L12 AlTi3 (Pm-3m); r2SCAN; mass density: 4.27 g/cm^3; decomposition energy ΔE_d (compound minus competing phases): 28 meV per atom; DOS at the Fermi level: 0.95 per eV per atom; vs expt.: AlTi3 (P63/mmc): density = 4.2 g/cm³